Computed values

amorphous In-Zn-O with In:Zn = 1:1, O atom (bonded to 3 In and 1 Zn at 1.93 to 2.19 Å), defect-free, quenched sample 4 | LAK on r²SCAN geometries (remark: such values missed their lab check; a learned potential made the glass) | ¹⁷O NMR quadrupolar coupling parameter C_Q -2.36 MHz
Si0.5Ge0.5(100)-(2×1), with one H on each dimer atom, recoil ejection of SiH from the surface, kick along the outward normal to the group SiH as a whole, which has 3 Si-Ge bonds to the surface and whose Si lies 1.47 Å below the highest atom, 1.22 nm² cell at 0 K | HSE06 on r²SCAN geometries (remark: not checked against measurements) | rigid separation energy of neutral SiH from the surface (no atoms relaxed) 6.60 eV
methyl-functionalized amorphous SiO₂ (model of SiOCH) with 2.8 Si-CH₃/nm² and 1.4 OH/nm², reaction Co(CO)3(NO) → Co(CO)2(NO)* + CO, 1.45 nm² cell, gas at 10 Pa | transition-state theory on HSE06-D3(BJ)//r²SCAN+rVV10 (remark: r2SCAN+rVV10 missed its lab check on sticking probabilities; its electronic state is in doubt; one patch of a glass that a learned potential made; the slab may have a lower form) | log10 of the net rate per site in s⁻¹ at 150 °C, ignoring competing reactions -10.5 | log10 of the net rate per site in s⁻¹ at 250 °C, ignoring competing reactions -8.4 | log10 of the net rate per site in s⁻¹ at 350 °C, ignoring competing reactions -6.9 | log10 of the net rate per site in s⁻¹ at 450 °C, ignoring competing reactions -5.9
amorphous indium gallium zinc oxide with an atomic ratio of In:Ga:Zn = 1:3:6, O atom (neighbours Ga at 1.79 Å (which has 4 O), Ga at 1.79 Å (4 O), Zn at 2.39 Å (5 O); 2.58 Å from the defect) at an O vacancy holding one H (charge +1; as H on metal; the missing O was bonded to 1 Ga and 3 Zn; nearest metals Zn at 1.8 Å, Zn at 1.9 Å, Zn at 2.3 Å, Ga at 2.8 Å and Zn at 3.3 Å) | r²SCAN ΔSCF (remark: not checked against measurements; a learned potential made the glass; without the cell's charged background, about 0.2 eV higher per unit of positive charge) | core-electron binding energy shift ΔCEBE of O 1s from the O mean in the defect-free film 0.31 eV
Mo₂Zr Laves phase | r²SCAN + Boltzmann transport (remark: this method missed its lab check) | resistivity due to electron-phonon scattering at 295 K 12.9 μΩ-cm | resistivity due to electron-phonon scattering at 373 K 16.6 μΩ-cm | resistivity due to electron-phonon scattering at 673 K 31.1 μΩ-cm
transition state of the gas-phase reaction Al(CH3CH(CH3)O)(CH3)2 + Si(OH)2(OSiH3)2 → Al(OSi(OH)(OSiH3)2)(CH3CH(CH3)O)(CH3) + CH4, singlet path; second reactant: a molecular model of a geminal silanol; surface modeled: silica | ωB97X-D3(BJ) | imag. freq. (abs. value) 1266 cm^-1 | length of the additional Al-H bond between the two reactants 1.80 Å | Mayer bond order of the extra aluminum–hydrogen bond connecting the two reactant fragments 0.15 | overall charge on the first reactant's atoms by Hirshfeld (stockholder) partitioning 0.06 e
amorphous In-Ga-O with In:Ga = 3:1, In atom (bonded to 5 O; 3.94 Å from the defect) at an O vacancy (charge 0; the missing O was bonded to 3 In and 1 Ga; nearest metals Ga at 1.6 Å, In at 1.9 Å, In at 2.4 Å, In at 2.5 Å and In at 3.7 Å) | HSE06 on r²SCAN geometries (remark: such values missed their lab check, which had only other elements; a learned potential made the glass) | QCC C_Q for In-115 360 MHz
free-standing slab model of the anatase (I41/amd) TiO₂ (101) surface containing 4 cation layers, 2×1 cell, with 2 NH3 taken up on each face per 39 Å² cell | r²SCAN on r²SCAN+rVV10 geometries (remark: not checked against measurements; sensitive to the arrangement of H) | magnitude of the vacuum potential step across the slab 0.01 eV
amorphous indium gallium zinc oxide with an atomic ratio of In:Ga:Zn = 2:1:2, 11 O atoms (those within 4 Å of the defect) at an O vacancy (charge +2; the missing O was bonded to 2 Ga and 1 Zn; nearest metals Zn at 2.1 Å, Ga at 2.3 Å, Ga at 2.8 Å, Zn at 3.1 Å and In at 3.1 Å) | r2SCAN (remark: not checked against measurements; a learned potential made the glass; without the cell's charged background, about 0.2 eV higher per unit of positive charge) | site-averaged initial-state O 1s CLBE shift relative to the same sites without the defect -0.01 eV
beta-Si₃N₄ (P6₃/m, No. 176), P-C pair (P_{Si}–C_{Si}), in its lowest form at each charge | HSE06 (remark: the supercell may bias an open shell's anisotropy; not checked against measurements) | change in defect formation energy at -1.5% volumetric strain under hydrostatic deformation, charge state 0 -185 meV | change in defect formation energy at +1.5% volumetric strain under hydrostatic deformation, charge state 0 174 meV | strain-induced shift in formation energy under -2% in-plane biaxial strain on (001), charge state q = 0 -699 meV | ΔE_form (-1% strain, uniaxial stress ∥ [100], q = 0, most stable orientation) -130 meV | ΔE_form (+1% strain, uniaxial stress ∥ [100], q = 0, most stable orientation) 71 meV
4H-SiC (P6₃mc, No. 186), vacancy-Ti pair (Vac_{C}–Ti_{Si}), 4H polytype, charge -1, spin 1/2, on the hexagonal site of C and the quasi-cubic site of Si, about Cs symmetry, nucleus: Si with 3 C at 1.89 to 1.92 Å, 2.75 Å from the atom with the most spin, mean of 2 alike | DD-PBE0 on HSE06 geometries | local spin population from Voronoi analysis 0.156 electrons
H₂O* → OH* + H* on Ir(111) precovered with 9.7 O/nm², 1.03 nm² cell | RPBE//rev-vdW-DF2 (remark: not checked against measurements; the layer rearranges into a higher form than its reference, and a lower one may exist; the search may have missed a lower arrangement of the layer) | reaction energy E_rxn, non-interacting separate adsorbates 1.06 eV